Relaxed structures from a DFT study of Ge on Zn's site in MgZnSe2 (P-4m2)

They can include metastable forms and reference structures, such as a clean host or a free molecule. Learned potentials proposed many of the starting structures, and made any amorphous part.

A periodic cell (GeMg12Se24Zn11, charge +2), relaxed in r2SCAN+rVV10 with forces of up to 0.11 eV/Å left:
48
Lattice="-4.0806 -8.1612 -5.8158 4.0806 -8.1612 5.8158 -8.1612 4.0806 5.8158" pbc="T T T"
Zn -6.197 -6.114 -2.809
Se -2.045 -8.106 -1.588
Se -2.046 -4.143 -1.578
Se -2.036 -12.229 -1.516
Se -6.125 -8.177 -1.537
Se -6.123 -4.05 -1.514
Mg -4.089 -12.226 -0.006
Mg -4.143 -8.133 0.03
Mg -8.191 -4.13 -0.037
Mg -4.138 -4.113 0.048
Se -4.057 -10.185 1.503
Se -0.026 -10.187 1.524
Se -8.15 -6.117 1.52
Se -0.04 -2.051 1.507
Se -4.104 -2.048 1.517
Se 0.052 -14.279 1.573
Se -4.071 -6.126 1.551
Se -0.013 -6.121 1.572
Se -8.222 -2.035 1.576
Zn -10.21 -6.221 2.794
Zn -6.109 -10.192 2.863
Zn -2.064 -10.171 2.915
Zn -6.115 -6.13 2.91
Zn -2.073 -2.07 2.917
Ge -10.203 -2.043 2.903
Zn -2.051 -6.125 2.956
Zn -6.048 -2.049 3.007
Se -6.107 -12.23 4.248
Se -6.122 -8.173 4.268
Se -2.046 -8.173 4.321
Se 2.047 -8.175 4.306
Se -6.13 -4.099 4.298
Se -2.049 -4.08 4.3
Se -6.117 0.017 4.282
Mg -0.001 -8.16 5.823
Mg -8.136 -8.093 5.774
Mg -4.108 -8.098 5.778
Mg -4.078 -4.07 5.824
Mg -4.078 -0.011 5.82
Mg -8.121 4.022 5.763
Mg -8.114 -4.039 5.858
Mg -8.102 -0.043 5.851
Se -4.06 -6.121 7.346
Se 0.044 -6.112 7.328
Se -4.088 -2.037 7.348
Zn -6.114 -6.033 8.625
Zn -2.001 -6.115 8.7
Zn -6.107 -2.042 8.732

A periodic cell (GeMg12Se24Zn11), relaxed in r2SCAN+rVV10:
48
Lattice="-4.0806 -8.1612 -5.8158 4.0806 -8.1612 5.8158 -8.1612 4.0806 5.8158" pbc="T T T"
Zn -6.198 -6.13 -2.931
Se -6.106 -4.099 -1.552
Se -2.065 -12.281 -1.536
Se -6.121 -8.148 -1.518
Se -2.046 -8.352 -1.415
Se -2.053 -3.891 -1.415
Mg -8.159 -8.159 0
Mg -4.11 -8.184 0.041
Mg 0.021 -8.194 0.031
Mg -8.135 -4.109 -0.033
Mg -4.118 -4.042 0.039
Mg 0.011 -4.038 0.039
Se -0.165 -14.284 1.417
Se -7.963 -2.037 1.411
Se -4.105 -10.225 1.548
Se -0.001 -10.236 1.531
Se -8.144 -6.122 1.526
Se -4.077 -6.111 1.517
Se 0.001 -6.117 1.492
Se -4.035 -2.008 1.55
Se 0.03 -2.004 1.548
Zn -6.135 -10.213 2.926
Zn -2.048 -10.207 2.902
Zn 2.024 -10.135 2.896
Zn -10.18 -6.195 2.9
Zn -6.107 -6.125 2.912
Zn -2.025 -6.104 2.883
Ge -10.186 -2.041 2.925
Zn -6.045 -2.035 2.939
Zn -2.004 -2.029 2.924
Se -6.129 -12.249 4.31
Se -6.113 -8.164 4.296
Se -2.02 -8.146 4.251
Se 2.011 -8.127 4.276
Se -6.117 -4.083 4.298
Se -2.039 -4.078 4.286
Se -6.131 0.006 4.312
Mg -0.012 -8.157 5.813
Mg 4.048 -8.182 5.78
Mg -8.182 -8.146 5.772
Mg -4.043 -8.13 5.779
Mg -4.073 -4.08 5.816
Mg -0.01 -4.081 5.817
Se -4.1 -6.119 7.339
Se -0.07 -6.122 7.333
Se -4.076 -2.04 7.334
Zn -2.077 -6.124 8.737
Zn -6.126 -2.042 8.698

A periodic cell (GeMg12Se24Zn11, charge -2), relaxed in r2SCAN+rVV10:
48
Lattice="-4.0806 -8.1612 -5.8158 4.0806 -8.1612 5.8158 -8.1612 4.0806 5.8158" pbc="T T T"
Zn -6.238 -6.22 -2.895
Zn -1.962 -10.211 -2.723
Se -2.011 -8.117 -1.605
Se -6.13 -4.128 -1.596
Se -6.124 -8.21 -1.458
Se -1.86 -12.256 -1.423
Se -2.061 -3.705 -1.375
Mg -3.966 -8.187 -0.067
Mg -0.059 -8.178 -0.063
Mg -8.151 -4.13 -0.059
Mg -3.962 -12.289 -0.006
Mg -0.029 -4.077 0.041
Mg -4.131 -4.01 -0.006
Mg -0.11 -0.11 -0.023
Se -7.696 -2.132 1.333
Se -0.338 -14.413 1.396
Se -4.025 -6.101 1.442
Se -4.106 -10.226 1.482
Se -0.095 -10.146 1.539
Se -8.178 -6.129 1.489
Se 0.006 -6.139 1.519
Se 0.119 -2.076 1.587
Se -3.97 -2.014 1.589
Ge -10.152 -1.337 2.313
Zn -6.16 -10.219 2.829
Zn -6.089 -6.089 2.768
Zn -2.117 -10.149 2.943
Zn 1.953 -10.062 2.853
Zn -2.031 -6.168 2.912
Zn -1.92 -2.052 2.917
Zn 2.027 -6.037 2.962
Zn -5.973 -2.079 2.992
Se -6.127 -8.136 4.083
Se -6.178 -12.208 4.312
Se 1.927 -8.074 4.285
Se -6.076 -4.146 4.308
Se -1.956 -4.109 4.293
Se -6.143 -0.003 4.321
Se -2.215 -8.135 4.355
Mg -0.119 -8.181 5.814
Mg -4.018 -4.122 5.79
Mg -4.097 -0.022 5.841
Mg -7.797 -8.224 6.027
Mg -4.44 -8.219 5.989
Se -4.137 -2.086 7.304
Se -4.113 -6.081 7.373
Se -0.119 -6.146 7.363
Zn -2.11 -6.099 8.761

A periodic cell (GeMg12Se24Zn11, charge -1, atomic moments summing to 0.5 μB), relaxed in r2SCAN+rVV10:
48
Lattice="-4.0806 -8.1612 -5.8158 4.0806 -8.1612 5.8158 -8.1612 4.0806 5.8158" pbc="T T T"
Zn -6.265 -6.212 -2.891
Zn -1.985 -10.13 -2.796
Se -2.015 -8.045 -1.613
Se -6.12 -4.135 -1.582
Se -1.998 -12.214 -1.498
Se -6.123 -8.204 -1.469
Se -2.072 -3.807 -1.346
Mg -3.984 -8.166 -0.058
Mg -0.056 -8.177 -0.055
Mg -4.041 -12.268 0.012
Mg -8.131 -4.169 -0.035
Mg -4.153 -4.056 0.049
Mg -0.075 -0.09 -0.029
Mg -0.001 -4.085 0.06
Se -0.324 -14.385 1.409
Se -7.756 -2.154 1.39
Se -4.094 -10.206 1.505
Se -0.049 -10.193 1.514
Se -8.142 -6.159 1.541
Se 0.004 -6.151 1.523
Se -4.059 -6.134 1.514
Se 0.086 -2.057 1.573
Se -3.979 -2.024 1.58
Ge -10.175 -1.34 2.349
Zn -6.125 -10.228 2.892
Zn -2.071 -10.202 2.912
Zn 1.963 -10.11 2.905
Zn -6.091 -6.142 2.891
Zn -2.024 -6.143 2.911
Zn 2.024 -6.061 2.934
Zn -1.943 -2.054 2.925
Zn -5.963 -2.086 2.998
Se -6.146 -12.254 4.317
Se -6.124 -8.192 4.255
Se -2.1 -8.165 4.299
Se 1.968 -8.095 4.28
Se -6.081 -4.14 4.335
Se -2.007 -4.106 4.305
Se -6.125 -0.026 4.341
Mg -0.059 -8.183 5.825
Mg -4.042 -4.141 5.843
Mg -8.098 -8.212 5.879
Mg -4.163 -8.23 5.885
Mg -4.078 -0.043 5.862
Se -4.13 -6.156 7.383
Se -0.124 -6.144 7.355
Se -4.099 -2.093 7.355
Zn -2.113 -6.148 8.764

A periodic cell (GeMg12Se24Zn11, charge +1, atomic moments summing to 0.7 μB), relaxed in r2SCAN+rVV10:
48
Lattice="-4.0806 -8.1612 -5.8158 4.0806 -8.1612 5.8158 -8.1612 4.0806 5.8158" pbc="T T T"
Zn -6.187 -6.124 -2.875
Se -2.048 -12.252 -1.525
Se -6.117 -8.163 -1.53
Se -2.045 -8.242 -1.503
Se -6.106 -4.071 -1.538
Se -2.043 -3.997 -1.497
Mg -4.12 -8.156 0.032
Mg -8.155 -4.124 -0.042
Mg -4.117 -4.081 0.036
Se -0.071 -14.286 1.476
Se -4.079 -10.203 1.519
Se -0.01 -10.204 1.518
Se -8.14 -6.122 1.518
Se -4.067 -6.119 1.531
Se 0 -6.117 1.527
Se -8.069 -2.039 1.479
Se -4.059 -2.03 1.523
Se -0.001 -2.03 1.522
Zn -10.188 -6.198 2.849
Zn -6.121 -10.2 2.889
Zn -2.052 -10.185 2.9
Zn -6.106 -6.126 2.91
Zn -2.03 -6.11 2.917
Ge -10.191 -2.038 2.902
Zn -2.029 -2.049 2.919
Zn -6.04 -2.043 2.961
Se -6.111 -12.237 4.275
Se -6.114 -8.168 4.28
Se -2.026 -8.157 4.284
Se 2.034 -8.147 4.29
Se -6.116 -4.089 4.294
Se -2.042 -4.077 4.293
Se -6.117 0.009 4.294
Mg 0.001 -8.157 5.815
Mg -8.156 -8.119 5.77
Mg -4.07 -8.113 5.775
Mg -8.125 -4.071 5.841
Mg -4.074 -4.073 5.819
Mg -0.007 -4.072 5.813
Mg -8.122 -0.001 5.843
Mg -4.074 -0.006 5.816
Se -4.072 -6.118 7.339
Se -0.009 -6.116 7.328
Se -4.08 -2.038 7.337
Zn -2.035 -6.119 8.72
Zn -6.122 -6.044 8.67
Zn -6.111 -2.038 8.716
Mg -4.07 -4.122 11.582

A periodic cell (GeMg12Se24Zn11), relaxed in r2SCAN+rVV10 with forces of up to 0.11 eV/Å left:
48
Lattice="-4.0806 -8.1612 -5.8158 4.0806 -8.1612 5.8158 -8.1612 4.0806 5.8158" pbc="T T T"
Zn -2.022 -10.306 -2.863
Zn -6.151 -6.145 -2.9
Se -2.041 -12.311 -1.477
Se -6.132 -8.16 -1.492
Se -6.11 -4.109 -1.54
Se -2.059 -3.88 -1.379
Se -2.069 -8.411 -1.346
Mg 0.01 -12.25 0.026
Mg -8.153 -4.123 -0.045
Mg -0.007 -0.024 0.026
Mg -4.138 -8.207 0.087
Mg 0.026 -8.213 0.065
Mg -4.133 -4.038 0.058
Mg 0.014 -4.035 0.063
Se -7.968 -2.034 1.363
Se -0.047 -14.303 1.528
Se -8.181 -6.128 1.53
Se -4.09 -6.113 1.533
Se 0.01 -6.121 1.516
Se -4.119 -10.248 1.587
Se 0.018 -10.239 1.581
Se -4.043 -2.008 1.569
Se 0.028 -2.022 1.597
Zn -6.162 -10.223 2.938
Zn -2.051 -10.213 2.924
Zn 2.051 -10.131 2.936
Zn -6.137 -6.117 2.904
Zn -2.029 -6.103 2.885
Zn 2.04 -6.131 2.919
Zn -6.084 -2.031 2.908
Ge -10.098 -2.064 3.002
Zn -2.018 -2.037 2.951
Se -6.149 -12.265 4.305
Se -6.138 -8.156 4.285
Se -2.021 -8.14 4.251
Se 2.039 -8.124 4.324
Se -6.147 -4.076 4.285
Se -2.044 -4.088 4.302
Se -6.156 0.001 4.295
Mg -0.018 -8.163 5.822
Mg -4.064 -8.117 5.755
Mg -4.097 -4.074 5.804
Mg -0.016 -4.097 5.84
Mg -4.11 -0.006 5.815
Se -4.104 -6.115 7.332
Se -4.096 -2.045 7.339
Se -0.03 -6.137 7.359
Zn -2.073 -6.129 8.721

A periodic cell (GeMg12Se24Zn11, charge -1, atomic moments summing to 0.5 μB), relaxed in r2SCAN+rVV10:
48
Lattice="-4.0806 -8.1612 -5.8158 4.0806 -8.1612 5.8158 -8.1612 4.0806 5.8158" pbc="T T T"
Zn -6.22 -6.128 -2.946
Ge -2.8 -6.133 -2.234
Se -2.012 -12.321 -1.555
Se -6.122 -8.2 -1.602
Se -6.167 -4.086 -1.564
Se -1.964 -8.546 -1.406
Se -1.965 -3.724 -1.409
Mg -4.065 -8.106 -0.081
Mg -4.073 -4.175 -0.095
Mg -4.048 -12.227 -0.026
Mg -8.145 -4.012 0.055
Se -0.204 -14.309 1.393
Se -4.104 -10.18 1.486
Se 0.011 -10.247 1.54
Se -8.087 -6.158 1.47
Se 0.004 -6.15 1.476
Se -4.087 -2.097 1.471
Se 0.063 -2.054 1.525
Se -4.058 -6.138 1.551
Se -8.241 -2.052 1.607
Zn -10.111 -6.265 2.837
Zn -2.042 -2.072 2.822
Zn -6.157 -2.046 2.799
Zn -6.108 -10.22 2.897
Zn -2.071 -10.208 2.879
Zn -6.092 -6.142 2.926
Zn -2.015 -6.149 2.903
Se -1.987 -4.086 4.242
Se -6.096 -12.254 4.285
Se -6.083 -8.187 4.294
Se -2.04 -8.185 4.279
Se 2.047 -8.109 4.259
Se -6.08 -4.083 4.265
Se -6.084 -0.012 4.252
Mg -8.139 -8.165 5.781
Mg 0.01 -8.207 5.788
Mg -8.089 -4.148 5.814
Mg -4.029 -4.08 5.752
Mg -8.09 0.005 5.807
Mg -4.044 -0.025 5.759
Mg -8.153 4.025 5.771
Mg -4.052 -8.256 5.871
Se -4.064 -6.107 7.278
Se -0.072 -6.134 7.28
Se -4.058 -2.055 7.304
Zn -6.087 -6 8.649
Zn -2.063 -6.122 8.709
Zn -6.109 -2.052 8.671

A periodic cell (GeMg24Se48Zn23, charge +2), relaxed in r2SCAN+rVV10:
96
Lattice="0 8.1612 11.6317 8.1612 -12.2419 0 8.1612 12.2419 0" pbc="T T T"
Mg 8.165 4.09 0.006
Mg 12.235 4.092 0.007
Se 8.149 -6.122 1.518
Se 4.099 -2.03 1.516
Se 8.165 -2.046 1.526
Se 12.236 -2.045 1.524
Se 8.146 2.035 1.522
Se 12.258 2.037 1.521
Se 4.095 6.12 1.518
Se 8.168 6.13 1.526
Se 12.238 6.132 1.528
Se 8.143 10.212 1.514
Se 8.209 -10.199 1.563
Se 4.036 2.042 1.56
Zn 10.202 -6.026 2.805
Zn 10.201 10.107 2.786
Zn 6.102 -6.1 2.897
Zn 6.141 -2.06 2.9
Zn 10.201 -2.046 2.903
Ge 2.043 2.039 2.9
Zn 10.202 2.043 2.922
Zn 6.142 6.142 2.897
Zn 10.202 6.131 2.908
Zn 6.099 10.181 2.895
Zn 6.219 2.038 3.006
Zn 14.187 2.039 3.004
Se 2.037 0.054 4.243
Se 2.038 4.021 4.249
Se 6.119 -4.08 4.283
Se 10.201 -4.108 4.288
Se 6.114 -0.017 4.287
Se 10.199 -0.007 4.279
Se 14.284 -0.018 4.284
Se 6.119 4.098 4.285
Se 10.202 4.092 4.286
Se 14.285 4.097 4.285
Se 6.122 8.162 4.281
Se 10.2 8.198 4.285
Mg 8.153 -4.081 5.807
Mg 8.173 0.003 5.819
Mg 12.224 0.003 5.818
Mg 8.173 4.09 5.83
Mg 12.229 4.09 5.83
Mg 4.087 8.161 5.806
Mg 8.154 8.163 5.809
Mg 12.245 8.163 5.81
Mg 4.139 0.027 5.859
Mg 4.147 4.05 5.864
Mg 16.252 4.051 5.868
Mg 8.095 12.267 5.858
Se 8.178 -6.126 7.32
Se 8.156 -2.044 7.329
Se 8.153 2.039 7.337
Se 12.249 2.038 7.337
Se 4.067 6.115 7.32
Se 8.162 6.137 7.34
Se 12.243 6.136 7.34
Se 4.086 10.198 7.328
Se 8.178 10.211 7.322
Se 12.226 10.212 7.322
Se 4.077 2.035 7.373
Se 8.165 14.275 7.372
Zn 6.117 -2.034 8.701
Zn 10.203 -2.038 8.686
Zn 6.142 2.042 8.745
Zn 10.201 2.061 8.7
Zn 2.042 6.102 8.712
Zn 6.118 6.123 8.707
Zn 10.203 6.128 8.724
Zn 14.286 6.125 8.706
Zn 6.125 10.207 8.701
Zn 10.202 10.203 8.727
Zn 6.1 14.282 8.745
Zn 10.201 14.283 8.76
Se 6.117 -0.016 10.117
Se 10.201 -0.005 10.078
Se 2.04 4.091 10.112
Se 6.115 4.091 10.098
Se 10.2 4.08 10.1
Se 14.286 4.091 10.097
Se 2.042 8.167 10.078
Se 6.12 8.177 10.097
Se 10.201 8.171 10.103
Se 14.284 8.177 10.098
Se 6.123 12.224 10.117
Se 10.201 12.236 10.111
Mg 8.179 0.065 11.576
Mg 4.085 4.072 11.619
Mg 8.159 4.097 11.611
Mg 12.242 4.097 11.609
Mg 0.015 8.103 11.568
Mg 4.067 8.103 11.57
Mg 8.163 8.149 11.624
Mg 12.239 8.151 11.624
Mg 4.06 12.307 11.576
Mg 8.153 16.313 11.617

A periodic cell (GeMg24Se48Zn23), relaxed in r2SCAN+rVV10:
96
Lattice="0 8.1612 11.6317 8.1612 -12.2419 0 8.1612 12.2419 0" pbc="T T T"
Mg 12.241 -4.079 0.004
Mg 8.16 0.005 0.005
Mg 8.159 8.157 0
Se 7.993 -10.202 1.403
Se 4.261 2.044 1.401
Se 8.159 -6.118 1.523
Se 4.082 -2.045 1.531
Se 8.162 -2.037 1.524
Se 12.247 -2.035 1.524
Se 8.204 2.045 1.527
Se 12.204 2.041 1.519
Se 4.077 6.122 1.53
Se 8.156 6.114 1.521
Se 12.24 6.112 1.518
Se 8.165 10.193 1.529
Zn 6.117 -6.122 2.902
Zn 10.193 -6.029 2.899
Zn 6.125 -2.043 2.909
Zn 10.204 -2.006 2.896
Ge 2.048 2.046 2.926
Zn 6.189 2.04 2.914
Zn 10.204 2.037 2.922
Zn 14.216 2.041 2.901
Zn 6.12 6.12 2.908
Zn 10.199 6.082 2.892
Zn 10.207 10.108 2.903
Zn 6.124 10.2 2.908
Se 6.122 -4.085 4.289
Se 10.198 -4.013 4.292
Se 6.124 0 4.29
Se 10.203 0.011 4.298
Se 14.277 0.004 4.283
Se 6.119 4.078 4.288
Se 10.196 4.064 4.292
Se 14.274 4.081 4.282
Se 10.204 8.089 4.287
Se 6.12 8.161 4.29
Se 2.035 4.295 4.409
Se 10.202 12.035 4.405
Mg 8.161 -4.074 5.82
Mg 8.164 -0.001 5.821
Mg 12.242 0 5.817
Mg 8.16 4.079 5.813
Mg 12.235 4.074 5.808
Mg 16.281 4.124 5.848
Mg 12.24 8.147 5.814
Mg 4.078 8.171 5.816
Mg 8.163 8.154 5.812
Mg 4.11 -0.034 5.855
Mg 4.105 4.127 5.854
Mg 8.126 12.209 5.85
Se 4.069 2.05 7.32
Se 8.166 2.042 7.339
Se 12.241 2.042 7.342
Se 8.168 6.112 7.334
Se 12.237 6.105 7.335
Se 4.083 10.206 7.347
Se 8.169 14.291 7.315
Se 8.143 -6.096 7.375
Se 8.162 -2.037 7.35
Se 4.091 6.152 7.375
Se 8.144 10.175 7.364
Se 12.254 10.171 7.363
Zn 6.126 -2.048 8.732
Zn 10.205 -2.041 8.726
Zn 10.203 2.038 8.725
Zn 6.112 2.052 8.697
Zn 2.038 6.131 8.735
Zn 6.139 6.115 8.723
Zn 10.201 6.117 8.719
Zn 14.262 6.115 8.731
Zn 6.113 10.194 8.739
Zn 10.199 10.191 8.724
Zn 6.132 14.296 8.702
Zn 10.199 14.285 8.712
Se 6.098 0.018 10.071
Se 10.205 -0.002 10.111
Se 2.04 4.08 10.102
Se 6.119 4.075 10.099
Se 10.201 4.079 10.107
Se 14.28 4.076 10.107
Se 6.14 8.142 10.096
Se 14.261 8.149 10.099
Se 2.042 8.17 10.12
Se 10.195 8.152 10.107
Se 10.2 12.243 10.091
Se 6.144 12.265 10.074
Mg 8.131 0.032 11.587
Mg 4.082 4.076 11.63
Mg 8.156 4.084 11.63
Mg 4.109 8.13 11.601
Mg 16.296 8.123 11.599
Mg 12.232 8.162 11.63
Mg 8.164 12.24 11.626
Mg 12.237 12.238 11.62
Mg 4.115 12.278 11.592

A periodic cell (GeMg24Se48Zn23, charge -1, atomic moments summing to 0.4 μB), relaxed in r2SCAN+rVV10:
96
Lattice="0 8.1612 11.6317 8.1612 -12.2419 0 8.1612 12.2419 0" pbc="T T T"
Mg 8.224 -8.163 0.047
Mg 12.251 -4.065 0.003
Mg 8.16 0.029 0
Mg 12.238 0.024 0.003
Mg 8.164 8.156 0.007
Mg 3.999 4.07 0.061
Se 7.846 -10.274 1.372
Se 4.423 1.949 1.358
Se 8.159 -6.076 1.533
Se 4.075 -2.077 1.539
Se 8.163 -2.012 1.521
Se 12.237 -2.016 1.526
Se 8.231 2.058 1.528
Se 12.181 2.06 1.526
Se 8.163 6.116 1.532
Se 12.243 6.117 1.523
Se 4.078 6.158 1.549
Se 8.176 10.171 1.55
Ge 2.055 2.835 2.3
Zn 6.121 -6.109 2.901
Zn 10.191 -5.983 2.931
Zn 6.119 -2.034 2.903
Zn 10.199 -1.951 2.908
Zn 6.232 2 2.945
Zn 14.178 2.007 2.942
Zn 10.206 2.076 2.937
Zn 6.12 6.127 2.917
Zn 10.204 6.141 2.913
Zn 6.124 10.21 2.906
Zn 10.212 10.278 2.995
Se 2.048 0.102 4.196
Se 6.117 -4.075 4.295
Se 10.191 -3.949 4.31
Se 6.137 -0.025 4.325
Se 10.204 0.05 4.326
Se 14.273 -0.017 4.323
Se 6.119 4.073 4.289
Se 10.201 4.11 4.305
Se 14.277 4.084 4.279
Se 6.118 8.167 4.301
Se 10.205 8.164 4.297
Se 2.031 4.391 4.479
Mg 8.249 12.244 5.747
Mg 8.151 -4.073 5.823
Mg 4.002 0 5.752
Mg 8.165 -0.005 5.85
Mg 12.245 0.003 5.85
Mg 8.154 4.094 5.81
Mg 12.246 4.1 5.811
Mg 4.074 8.174 5.82
Mg 8.166 8.192 5.821
Mg 12.237 8.187 5.824
Mg 4.106 4.103 5.856
Mg 16.279 4.107 5.859
Se 4.082 2.032 7.326
Se 8.158 2.062 7.334
Se 12.255 2.067 7.336
Se 8.177 6.132 7.326
Se 12.228 6.133 7.336
Se 8.15 10.235 7.342
Se 12.247 10.232 7.342
Se 8.162 14.273 7.324
Se 8.145 -6.093 7.372
Se 8.155 -2.045 7.361
Se 4.092 6.15 7.364
Se 4.082 10.202 7.363
Zn 6.112 -1.996 8.746
Zn 10.199 -2.04 8.733
Zn 6.113 2.043 8.713
Zn 10.207 2.059 8.7
Zn 2.041 6.127 8.73
Zn 6.146 6.133 8.704
Zn 10.201 6.138 8.73
Zn 14.26 6.136 8.725
Zn 6.122 10.241 8.749
Zn 10.198 10.221 8.704
Zn 6.138 14.279 8.726
Zn 10.202 14.287 8.701
Se 6.153 0.042 10.121
Se 10.196 0.02 10.062
Se 2.043 4.078 10.103
Se 6.124 4.092 10.093
Se 10.204 4.092 10.109
Se 14.287 4.09 10.101
Se 2.039 8.161 10.124
Se 6.155 8.154 10.07
Se 10.2 8.181 10.102
Se 14.25 8.168 10.083
Se 6.075 12.279 10.127
Se 10.196 12.256 10.104
Mg 4.087 4.072 11.627
Mg 8.156 4.107 11.626
Mg 4.121 8.07 11.592
Mg 8.138 12.248 11.622
Mg 12.252 12.247 11.617
Mg 8.124 20.323 11.605

A periodic cell (GeMg24Se48Zn23, charge +1, atomic moments summing to 0.7 μB), relaxed in r2SCAN+rVV10:
96
Lattice="0 8.1612 11.6317 8.1612 -12.2419 0 8.1612 12.2419 0" pbc="T T T"
Se 8.09 -10.203 1.479
Se 8.155 -6.118 1.517
Se 4.09 -2.047 1.519
Se 8.162 -2.042 1.522
Se 12.242 -2.042 1.522
Se 4.157 2.041 1.478
Se 8.177 2.038 1.517
Se 12.229 2.038 1.516
Se 4.087 6.125 1.519
Se 8.164 6.119 1.522
Se 12.241 6.119 1.522
Se 8.154 10.196 1.519
Zn 6.111 -6.113 2.899
Zn 10.2 -6.039 2.855
Zn 6.133 -2.053 2.905
Zn 10.202 -2.029 2.897
Ge 2.043 2.042 2.908
Zn 10.203 2.039 2.923
Zn 14.206 2.041 2.948
Zn 6.131 6.13 2.899
Zn 10.202 6.106 2.9
Zn 10.203 10.115 2.853
Zn 6.111 10.19 2.902
Zn 6.202 2.042 2.953
Se 6.12 -4.084 4.287
Se 10.201 -4.064 4.291
Se 6.124 -0.007 4.289
Se 10.201 -0.001 4.289
Se 14.278 -0.007 4.287
Se 6.124 4.089 4.289
Se 10.201 4.078 4.29
Se 14.277 4.088 4.287
Se 2.038 4.164 4.329
Se 10.202 8.142 4.29
Se 6.122 8.159 4.285
Se 10.198 12.159 4.322
Mg 8.156 -4.078 5.812
Mg 8.17 0.001 5.82
Mg 12.232 0.001 5.82
Mg 8.17 4.081 5.822
Mg 12.231 4.08 5.822
Mg 4.084 8.166 5.811
Mg 8.157 8.153 5.813
Mg 12.244 8.152 5.814
Mg 4.124 -0.005 5.854
Mg 4.127 4.088 5.856
Mg 16.271 4.088 5.857
Mg 8.111 12.237 5.855
Se 8.161 -6.109 7.348
Se 8.16 -2.042 7.336
Se 4.074 2.041 7.347
Se 8.159 2.039 7.339
Se 12.245 2.038 7.34
Se 4.082 6.134 7.346
Se 8.164 6.12 7.339
Se 12.24 6.118 7.339
Se 4.084 10.201 7.336
Se 8.164 10.19 7.342
Se 12.238 10.19 7.341
Se 8.168 14.283 7.348
Zn 6.123 -2.042 8.711
Zn 10.203 -2.039 8.7
Zn 6.126 2.045 8.722
Zn 10.202 2.048 8.71
Zn 2.041 6.114 8.72
Zn 6.129 6.117 8.717
Zn 10.202 6.117 8.72
Zn 14.275 6.117 8.719
Zn 6.119 10.199 8.714
Zn 10.201 10.197 8.728
Zn 6.116 14.286 8.725
Zn 10.202 14.282 8.742
Se 6.107 -0.002 10.093
Se 10.202 -0.003 10.09
Se 2.04 4.084 10.107
Se 6.118 4.081 10.1
Se 10.201 4.076 10.101
Se 14.284 4.08 10.102
Se 2.042 8.166 10.092
Se 6.133 8.161 10.096
Se 10.201 8.157 10.1
Se 14.272 8.163 10.095
Se 6.135 12.239 10.095
Se 10.201 12.238 10.103
Mg 8.155 0.048 11.58
Mg 4.083 4.068 11.621
Mg 8.159 4.091 11.617
Mg 12.241 4.09 11.618
Mg 4.088 8.112 11.584
Mg 8.167 8.153 11.626
Mg 12.235 8.153 11.625
Mg 8.166 12.245 11.629
Mg 12.236 12.246 11.627
Mg 4.086 12.291 11.582
Mg 8.157 16.31 11.622
Mg 8.155 20.352 11.582

A periodic cell (GeMg12Se24Zn11), relaxed in r2SCAN+rVV10:
48
Lattice="-4.0806 -8.1612 -5.8158 4.0806 -8.1612 5.8158 -8.1612 4.0806 5.8158" pbc="T T T"
Zn -6.293 -6.116 -2.98
Ge -3.36 -6.139 -2.014
Se -6.097 -8.159 -1.563
Se -6.1 -4.095 -1.55
Se -2.014 -4.004 -1.557
Se -2.006 -12.278 -1.547
Se -2.032 -8.289 -1.543
Mg -4.079 -8.229 0.05
Mg -8.117 -4.011 0.048
Mg -4.064 -4.02 0.035
Se -0.131 -14.302 1.439
Se -4.085 -10.255 1.543
Se -0.011 -10.193 1.49
Se -8.117 -6.14 1.483
Se -4.045 -6.122 1.517
Se 0.017 -6.147 1.51
Se 0.012 -2.089 1.5
Se -4.072 -2.003 1.535
Se -8.261 -2.058 1.589
Zn -10.162 -6.213 2.822
Zn -6.205 -2.038 2.801
Zn -6.127 -10.224 2.927
Zn -2.032 -10.208 2.901
Zn -6.1 -6.135 2.901
Zn -2.018 -6.136 2.905
Zn -2.025 -2.049 2.887
Se -6.093 -4.078 4.244
Se -6.079 -12.262 4.297
Se -6.068 -8.173 4.278
Se -2.038 -8.176 4.272
Se 2.071 -8.167 4.268
Se -2.017 -4.081 4.26
Se -6.102 -0.016 4.263
Mg 0.011 -8.178 5.77
Mg -8.109 -8.134 5.776
Mg -8.122 -4.074 5.765
Mg -4.065 -4.089 5.774
Mg 0.018 -4.083 5.776
Mg -8.125 -0.049 5.785
Mg -4.064 -0.015 5.78
Mg -8.12 4.008 5.786
Mg -4.045 -8.266 5.865
Se -4.085 -6.128 7.29
Se -0.106 -6.13 7.28
Se -4.05 -2.055 7.314
Zn -6.118 -6.067 8.636
Zn -2.1 -6.128 8.732
Zn -6.086 -2.06 8.69

A periodic cell (GeMg12Se24Zn11, charge +2), relaxed in HSE06:
48
Lattice="-4.0806 -8.1612 -5.8158 4.0806 -8.1612 5.8158 -8.1612 4.0806 5.8158" pbc="T T T"
Ge -2.043 -6.123 -2.913
Zn -6.197 -6.114 -2.807
Se -2.045 -8.106 -1.583
Se -2.046 -4.143 -1.572
Se -2.037 -12.23 -1.511
Se -6.124 -8.177 -1.532
Se -6.123 -4.049 -1.508
Mg -4.09 -12.226 -0.006
Mg -4.144 -8.133 0.03
Mg -8.19 -4.13 -0.038
Mg -4.139 -4.113 0.048
Se -4.056 -10.185 1.497
Se -0.028 -10.187 1.519
Se -8.151 -6.118 1.514
Se -4.07 -6.126 1.545
Se -0.042 -2.051 1.502
Se -4.103 -2.048 1.511
Se 0.051 -14.279 1.569
Se -0.014 -6.121 1.567
Se -8.222 -2.035 1.571
Zn -10.211 -6.221 2.793
Zn -6.108 -10.191 2.861
Zn -2.064 -10.171 2.917
Zn -6.115 -6.129 2.909
Zn -2.073 -2.07 2.92
Zn -2.051 -6.125 2.958
Zn -6.048 -2.048 3.006
Se -6.107 -12.229 4.253
Se -6.121 -8.172 4.273
Se -2.045 -8.173 4.326
Se 2.046 -8.175 4.311
Se -6.129 -4.098 4.302
Se -2.048 -4.08 4.305
Se -6.116 0.017 4.286
Mg -0.002 -8.16 5.823
Mg -8.136 -8.093 5.774
Mg -4.107 -8.098 5.777
Mg -4.076 -4.07 5.824
Mg -4.077 -0.012 5.82
Mg -8.121 4.022 5.763
Mg -8.114 -4.039 5.858
Mg -8.101 -0.044 5.851
Se -4.06 -6.121 7.34
Se 0.045 -6.112 7.322
Se -4.089 -2.037 7.343
Zn -6.115 -6.033 8.625
Zn -2.001 -6.114 8.699
Zn -6.107 -2.042 8.732
